First-principles data

r2SCAN run on BiZnF6 (space group R-3) finished: visible transmittance T_vis at a film thickness of 10 nm = 73 %, bandwidth of hyperbolic dispersion = 0.10 eV, mean imaginary dielectric constant ε₂ due to interband transitions at wavelengths of 800 to 2500 nm = 0.00